Q: What does DFT (LDA) give for AgInCr$_{4}$Se$_{8}$ [F$\bar{4}$3m] (remark: doubtful)?
A: The density of states within about 0.4 eV of the Fermi level is 0.141 states/eV per atom and the spin polarisation near the Fermi level is 59.61 %.

Q: What does DFT-PBE give for Br substituting for Se in In3Ga2Te3Se2 [C2/m] (16.7% Br)?
A: The density of states within about 0.4 eV of the Fermi level is 0.441 states/eV per atom.

Task: estimate the DFT (LDA) result for hcp scandium [P6$_{3}$/mmc].
Answer: density of states within about 0.4 eV of the Fermi level 1.712 states/eV per atom

Q: What does DFT-PBE give for PdNiAl$_{3}$ [P3m1]?
A: The density of states within about 0.4 eV of the Fermi level is 0.257 states/eV per atom.

Task: estimate the DFT-PBEsol result for ordered MoZr$_{0.5}$Ti$_{0.5}$O$_{4}$ [C222].
Answer: density of states within about 0.4 eV of the Fermi level 0.447 states/eV per atom, spin polarisation near the Fermi level 59.70 % and largest spin moment on one atom 1.357 μB

Q: What does LAK give for TiSnSe$_{4}$ [P$\bar{3}$m1]?
A: The density of states within about 0.4 eV of the Fermi level is 0.147 states/eV per atom.

Task: estimate the DFT-r2SCAN result for ordered Sn$_{0.5}$Si$_{0.3}$Ge$_{0.2}$ [R3m].
Answer: density of states within about 0.4 eV of the Fermi level 0.139 states/eV per atom

Task: estimate the PW91 result for Li$_{9}$Al$_{4}$ [P$\bar{1}$].
Answer: density of states within about 0.4 eV of the Fermi level 0.247 states/eV per atom

Q: What does DFT-PBEsol give for a neutral Pd-on-Co antisite in CoPd [R-3m] (32-atom cell)?
A: The density of states within about 0.4 eV of the Fermi level is 1.176 states/eV per atom, the spin polarisation near the Fermi level is -68.14 %, the net spin moment of the cell is 32.68 μB and the largest spin moment on one atom is 1.892 μB.

Task: estimate the WC result for a W$_\text{Al}$[0] center (site 5 of 5) in ordered W$_{0.5}$Mo$_{0.5}$Al$_{5}$ [P312] (36-atom cell).
Answer: density of states within about 0.4 eV of the Fermi level 0.253 states/eV per atom

Q: What does DFT-PBE give for a Ti$_\text{Sc}$ center in scandium monosulphide (ScS) [R$\bar{3}$m] (under +3% of biaxial strain in the (111) plane, 6.25% Ti)?
A: The density of states within about 0.4 eV of the Fermi level is 0.617 states/eV per atom.

Q: What does DFT-PBE give for a H$_\text{i}$[0] center in ordered Hf$_{0.75}$Ti$_{0.25}$N [Pm$\bar{3}$m] (32-atom cell)?
A: The density of states within about 0.4 eV of the Fermi level is 0.363 states/eV per atom.

Q: What does rSCAN give for ordered Sn$_{0.5}$Si$_{0.5}$ [I$\bar{4}$m2]?
A: The density of states within about 0.4 eV of the Fermi level is 0.362 states/eV per atom and the energy of mixing from Sn and Si in the I41/amd structure is 192.2 meV/atom.

Q: What does r2SCAN+SOC give for a Pd$_\text{Ni}$ center (site 3 of 3) in PtNi$_{3}$Si$_{4}$ [Pm] (16.7% Pd)?
A: The density of states within about 0.4 eV of the Fermi level is 0.295 states/eV per atom.

Task: estimate the MS2 result for AlB2-type hafnium diboride [P6/mmm].
Answer: density of states within about 0.4 eV of the Fermi level 0.089 states/eV per atom

Task: estimate the DFT-PBE result for ordered W$_{0.875}$Mo$_{0.125}$ [P$\bar{4}$m2].
Answer: density of states within about 0.4 eV of the Fermi level 0.469 states/eV per atom

Task: estimate the WC result for a nanosheet of HfSnTe₂Se₂.
Answer: density of states within about 0.4 eV of the Fermi level 0.286 states/eV per atom

Q: What does revTPSS give for a Bi$_\text{Se}$ center (site 1 of 2) in 4H(b)-tantalum(IV) selenide (1 in 24)?
A: The density of states within about 0.4 eV of the Fermi level is 0.540 states/eV per atom.

Q: What does r2SCAN+D3(BJ)-ATM+SOC give for a Zn$_\text{Si}$ center (next to 1 Nb, 5 Pt and 2 Si) in NbPt$_{2}$Si$_{3}$ [Pmc2$_{1}$] (1 in 12)?
A: The density of states within about 0.4 eV of the Fermi level is 0.375 states/eV per atom.

Q: What does r2SCAN+rVV10 give for a P$_\text{O}$ center in hematite (diiron trioxide) (16.7% P)?
A: The density of states within about 0.4 eV of the Fermi level is 0.400 states/eV per atom, the spin polarisation near the Fermi level is -55.30 %, the net spin moment of the cell is 9.018 μB and the largest spin moment on one atom is 3.435 μB.

Q: What does r2SCAN+rVV10 give for Nb substituting for Mo in TaMoS2Se2 [P3m1] (1 in 4)?
A: The density of states within about 0.4 eV of the Fermi level is 0.452 states/eV per atom.

Task: estimate the DFT-r2SCAN result for GaSbP$_{6}$ [R3m] (under +2% of biaxial strain in the (0001) plane (on the ordered crystal's own axes)).
Answer: density of states within about 0.4 eV of the Fermi level 0.169 states/eV per atom

Q: What does DFT (LDA) give for NbSnS$_{3}$Se [P3m1]?
A: The density of states within about 0.4 eV of the Fermi level is 0.385 states/eV per atom.

Task: estimate the DFT-PBE result for a neutral O vacancy (4-fold site) in CaCu2O3 [Pmmn] (24-atom cell).
Answer: density of states within about 0.4 eV of the Fermi level 0.330 states/eV per atom